Calculated properties

Lu4Ga2O [I4/mmm]
functional: DFT-r2SCAN
formation energy per atom: -1.3 eV/atom

rhombohedral B13C2
functional: DFT-r2SCAN
magnetic moment per atom: 0.0 Bohr magnetons per atom

NaRhGeO4 [P4122]
functional: DFT-r2SCAN
magnetic moment per atom: 0.0 Bohr magnetons per atom

lithium iron fluoride LiFeF4 [P2/c]
functional: DFT-r2SCAN
formation energy per atom: -2.8 eV/atom

V2Rh3Ir3 intermetallic [R-3m]
functional: DFT-r2SCAN
formation energy per atom: -0.5 eV/atom

TlBiSeBr2 [Pnma]
functional: r²SCAN with spin-orbit coupling
r²SCAN spin-splitting energy ΔE at the VBM: 0.000 meV
valence-band-edge Rashba constant calculated with r²SCAN: 0.00 eV Å
r2SCAN spin splitting at the conduction band minimum: 0.000 meV
Rashba parameter at the conduction band minimum (r2SCAN): 0.00 eV Å
valley splitting at the valence band maximum (r2SCAN): 0.000 meV

cobalt zinc hydride CoZnH3 [Pm-3m]
functional: DFT-r2SCAN
calculated density: 6.23 g/cm3
energy relative to competing phases: 201 meV/atom
E_coh: 2.46 eV/atom

ordered ZnSn0.5Ge0.5N2 [I-42m]
functional: DFT-r2SCAN
magnetic moment per atom: 0.0 Bohr magnetons per atom

ZrNCl [R-3m], gap: HSE06, wavelength: 589, thickness: 500
functional: r²SCAN+rVV10 with independent particles and HSE06's gap, where absorption reaches 1 per μm
remark: by direct transitions alone, 1.09 eV above the indirect gap
photon energy at which the absorption coefficient reaches 1 μm⁻¹: 3.82 eV

BaLu2F8 [C2/m]
functional: PBE0
calculated band gap: 10.2 eV

ordered Mg0.5Zn0.5P2 [P21/c]
functional: a fit to the RPA's screening (on r²SCAN's bands)
inverse screening length: 1.20 Å⁻¹

Rb2AuSn [Cmcm]
functional: DFT-r2SCAN
site magnetic moment (max.): 0.14 μB
magnetization: 0.06 T
abs(P(EF)): 13 %